GGA-PBEsol predicts that polar orthorhombic (Pca21) Hf0.5Zr0.5O2 with Ga on 6.25% of the cation sites, Sc on 6.25% of the cation sites and compensating vacancies on 3.12% of the O sites (stress-free, one quasi-random Hf14Zr14Ga2Sc2O62 cell, uniform polarization reversal with oxygen crossing the cation planes, through Pbcm) (remark: the same calculation in r2SCAN+rVV10 missed its lab check; a more distorted form of the stress-free polar phase is lower; includes an atom's hop to another site; real films switch at far lower fields) has an intrinsic coercive field from the maximum slope of the switching path, forward of 14.7 MV/cm and an intrinsic coercive field from max. dE/dP along the path, backward switching of 17.7 MV/cm.
r2SCAN+rVV10 predicts that one N2 molecule in borophosphosilicate glass with three B and two P to 14 Si (modelled as Si28B6P4O75) (at one cell's bottleneck, in a ring of 4 Si, 1 B, 2 P and 7 O atoms, centred 1.9 Å from the nearest atom of the undisturbed glass, closest contact N to O 2.45 Å, at the transition state) (remark: the glass is a bond-switching model) has a Bader charge q_mol of the molecule of -0.04 e, a bond length of the molecule of 1.113 angstrom, a maximum displacement magnitude among the glass matrix atoms of 0.66 angstrom and a ΔE_strain of the amorphous host of 0.70 eV.